Computed values

At the r2SCAN molecular dynamics level, the recoil ejection of ZrF from the surface of fluorinated monoclinic ZrO2(-111) with 18.0 × 10¹⁴ F atoms/cm² (Zr at z_top − 2.30 Å (z_top = highest atom), ZrF kicked as one unit along the outward normal with its shared ligands, bonded to the surface via 3 Zr-O, 3 Zr-F and 1 F-Zr, A = 1.33 nm², T = 0 K) (remark: not checked against measurements) shows an outward kinetic energy left to the ZrF2O once it has escaped (estimated after a recoil of 19.62 eV) of 3.06 eV and an outward kinetic energy left to the ZrF2O once it has escaped (estimated after a recoil of 26.38 eV) of 7.56 eV.